DFT results

Q: What does PBEsol give for Hf3Nb3Ge2Si (P-62m) (remark: doubtful: two programs disagree under PBEsol)?
A: The extinction coefficient k at 589 nm is 3.523.

Task: estimate the r2SCAN result for CuV2Si2 (P4/mbm) (remark: doubtful: two programs disagree under PBEsol).
Answer: extinction coefficient k at 589 nm 2.885

Task: estimate the PBEsol result for InAl2N2As (P3m1) (on the lattice of GaAl2N2As).
Answer: extinction coefficient k at 589 nm 1.870, index of refraction at 193 nm 1.653 and extinction coefficient k at 193 nm 1.819

Q: What does HSE06 give for CaCu2GeS4 (I-42m) (remark: doubtful: two programs disagree under PBEsol)?
A: The extinction coefficient k at 589 nm is 0.000.

Task: estimate the HSE06 result for InGa3PSb3 (Amm2) ((100) in-plane biaxial strain of -3%) (remark: doubtful).
Answer: extinction coefficient k at 589 nm 0.514

Task: estimate the PBEsol result for intermetallic NbWMo6 (P4/mmm) (remark: doubtful: two programs disagree under PBEsol).
Answer: extinction coefficient k at 589 nm 3.817 and extinction coefficient k at 193 nm 3.158

Q: What does r2SCAN give for Tl4CdHgSi2Se8 (P-42m) (on the lattice of Tl4CdHgSi2Te8) (remark: doubtful)?
A: The extinction coefficient k at 589 nm is 0.658.

Q: What does mBJ give for SnCdSSe (P2/m) (remark: doubtful)?
A: The extinction coefficient k at 589 nm is 1.480.

Task: estimate the PBEsol result for In3PAsSb (Pm) (uniaxial [100] strain of -2.4%) (remark: doubtful).
Answer: extinction coefficient k at 589 nm 1.481

Task: estimate the PBEsol result for CaCu2As2 (calcium copper arsenide) (P4/nmm) (remark: doubtful).
Answer: extinction coefficient k at 589 nm 2.092

Q: What does PBEsol give for Mo3Al2 (P4/mbm) (at 10 GPa) (remark: doubtful: two programs disagree under PBEsol)?
A: The extinction coefficient k at 589 nm is 2.454.

Q: What does PBEsol give for Ru2PO5 (I41/amd)?
A: The extinction coefficient k at 589 nm is 1.771, the index of refraction at 193 nm is 2.513 and the extinction coefficient k at 193 nm is 1.291.

Q: What does r2SCAN give for orthorhombic GeS (Pnma) (under +5.4% shear between [010] and [001]) (remark: doubtful)?
A: The extinction coefficient k at 589 nm is 0.396.

Q: What does PBEsol give for PbGe2Si5 (Pmm2) (at 2 gigapascals) (remark: doubtful)?
A: The extinction coefficient k at 589 nm is 1.206.

Task: estimate the r2SCAN result for KBaHgSb (potassium barium mercury antimonide) (P42/mmc) (remark: doubtful).
Answer: extinction coefficient k at 589 nm 2.765

Task: estimate the PBEsol result for Na2TaVS4 (sodium tantalum vanadium sulfide) (P-62m) (remark: doubtful: two programs disagree under PBEsol).
Answer: extinction coefficient k at 589 nm 1.990

Q: What does PBEsol give for Hf5TaSiC3 (P3m1) (remark: doubtful: two programs disagree under PBEsol)?
A: The extinction coefficient k at 589 nm is 3.258 and the extinction coefficient k at 193 nm is 2.009.

Q: What does MN12-SX give for Pb4SSe2Te (Cmme) (remark: doubtful)?
A: The extinction coefficient k at 589 nm is 0.638.

Q: What does r2SCAN give for antiperovskite Sc3InN (Pm-3m) (remark: doubtful: two programs disagree under PBEsol)?
A: The extinction coefficient k at 589 nm is 2.336.

Task: estimate the LAK result for Mg2Sn2STe3 (P4mm) (remark: doubtful).
Answer: extinction coefficient k at 589 nm 1.240

Task: estimate the PBEsol result for CoB (cobalt boride) (Pnma) (remark: doubtful: two programs disagree under PBEsol).
Answer: extinction coefficient k at 589 nm 3.893 and extinction coefficient k at 193 nm 1.972

Q: What does mBEEF give for In5GaAs3Sb3 (Pmm2) ((100) in-plane biaxial strain of -0.75%) (remark: doubtful)?
A: The extinction coefficient k at 589 nm is 1.271.

Task: estimate the LAK result for BiNbO4 (bismuth niobium oxide) (C2/c).
Answer: extinction coefficient k at 589 nm 0.000

Q: What does BEEF-vdW give for Zn8SeTe7 (Pmm2) (under +2.4% shear between [100] and [001]) (remark: doubtful)?
A: The extinction coefficient k at 589 nm is 0.262 and the extinction coefficient k at 193 nm is 2.478.

Q: What does r2SCAN give for Ca3Ga3Sn2VO14 (P321) (using the Ca3Al3Sn2VO14 cell parameters) (remark: doubtful)?
A: The extinction coefficient k at 589 nm is 0.057.

Task: estimate the PBEsol result for CdHg3MgSe5 (cadmium mercury magnesium selenide) (Imm2) (at 4.5 gigapascals) (remark: doubtful).
Answer: extinction coefficient k at 589 nm 0.772 and index of refraction at 193 nm 2.179

Task: estimate the r2SCAN result for AuBi2S3F (P21/m) (remark: doubtful).
Answer: extinction coefficient k at 589 nm 1.907

Task: estimate the rVV10 result for intermetallic TiIr (Pmma) (remark: doubtful).
Answer: extinction coefficient k at 589 nm 3.510

Q: What does rev-vdW-DF2 give for SnAsS3 (C2/m) (remark: doubtful)?
A: The extinction coefficient k at 589 nm is 1.373 and the index of refraction at 193 nm is 1.475.

Q: What does PBEsol give for Pb2Sn2STe3 (P4mm) (remark: doubtful)?
A: The extinction coefficient k at 589 nm is 5.004.

Q: What does HSE06+D3 give for Bi3SbSe2Te4 (Pm) (remark: doubtful)?
A: The extinction coefficient k at 589 nm is 1.966.

Q: What does TASK give for In4Al2Sb3As3 (P-4m2) (remark: doubtful)?
A: The extinction coefficient k at 589 nm is 0.380.